{"compound": "Ni7PtGa16S32", "space_group": "Cm", "method": "r²SCAN+rVV10", "E_f [eV/atom]": -0.72}
{"compound": "Ag2CdGeS4", "space_group": "Pna21", "method": "r²SCAN", "E_f [eV/atom]": -0.45}
{"compound": "TiGeO4", "space_group": "P3121", "method": "HSE06", "E_f [eV/atom]": -2.41}
{"compound": "Li2TaGa", "space_group": "F-43m", "method": "r²SCAN", "E_f [eV/atom]": 0.24}
{"compound": "Sc3Mg2B4", "space_group": "P-3m1", "method": "r²SCAN", "E_f [eV/atom]": -0.60}
{"compound": "Hf14Ru20Ga11", "space_group": "I4/m", "method": "r²SCAN", "E_f [eV/atom]": -0.72}
{"compound": "MgZnSi2O6", "space_group": "R3", "method": "r²SCAN", "E_f [eV/atom]": -2.56}
{"compound": "NbMo7", "space_group": "P4/mmm", "method": "r²SCAN", "E_f [eV/atom]": -0.05}
{"compound": "Hf16Ta4TlC16Sb8", "space_group": "C2/m", "method": "r²SCAN+rVV10", "E_f [eV/atom]": -0.85}
{"compound": "BaSrSn2S4", "space_group": "Pc", "method": "r²SCAN+rVV10", "E_f [eV/atom]": -1.51}
{"compound": "ScMgCu4", "space_group": "F-43m", "method": "r²SCAN", "E_f [eV/atom]": -0.23}
{"compound": "Sr2XeF8", "space_group": "P4/mnc", "method": "r²SCAN+rVV10", "E_f [eV/atom]": -2.40}
{"compound": "LiIn2SbTe2", "space_group": "I-4m2", "method": "r²SCAN+rVV10", "E_f [eV/atom]": -0.56}
{"compound": "Hf2TaWC4", "space_group": "P63/mmc", "method": "PBEsol", "E_f [eV/atom]": -0.73}
{"compound": "Ta3Re3N", "space_group": "Fd-3m", "method": "r²SCAN", "E_f [eV/atom]": -0.49}
{"compound": "trechmannite (AgAsS2)", "method": "r²SCAN+rVV10", "E_f [eV/atom]": -0.18}
{"compound": "Dy5Y3Pt2Al2", "space_group": "F-43m", "method": "r²SCAN", "E_f [eV/atom]": -0.71}
{"compound": "BaIn2Te4", "space_group": "Cccm", "method": "r²SCAN+rVV10", "E_f [eV/atom]": -0.96}
{"compound": "Hf9Co6Sb10", "space_group": "P-4", "method": "r²SCAN+rVV10", "E_f [eV/atom]": -0.57}
{"compound": "Ni5Si4", "space_group": "P21/m", "method": "r²SCAN", "E_f [eV/atom]": -0.42}
{"compound": "Sc8HfB12N2F", "space_group": "P-3m1", "method": "PBEsol", "E_f [eV/atom]": -1.25}
{"compound": "zinc orthovanadate", "space_group": "P21/c", "method": "r²SCAN+U", "E_f [eV/atom]": -2.07}
{"compound": "Lu5Si3C", "space_group": "P63/mcm", "method": "r²SCAN", "E_f [eV/atom]": -0.72}
{"compound": "TlSr2RuO6", "space_group": "P21/c", "method": "r²SCAN", "E_f [eV/atom]": -1.93}
{"compound": "cryolite-type Na3CuF6", "method": "r²SCAN+U", "E_f [eV/atom]": -2.51}
{"compound": "Ti5In2B8", "space_group": "P-6m2", "method": "r²SCAN", "E_f [eV/atom]": -0.91}
{"compound": "Hf4Nb2Pt6In4SnSb", "space_group": "C2", "method": "r²SCAN", "E_f [eV/atom]": -0.69}
{"compound": "MoIn16Al16Sb31", "space_group": "Cmm2", "method": "r²SCAN+rVV10", "E_f [eV/atom]": -0.14}
{"compound": "Co32Si15B", "space_group": "Pm", "method": "r²SCAN", "E_f [eV/atom]": -0.29}
{"compound": "Mg10Ni5Sc4O21", "space_group": "C2/m", "method": "HSE06", "E_f [eV/atom]": -2.67}
{"compound": "Sr2Ni2GeP", "space_group": "P21", "method": "r²SCAN", "E_f [eV/atom]": -0.75}
{"compound": "RbScF4", "space_group": "Ima2", "method": "r²SCAN", "E_f [eV/atom]": -3.86}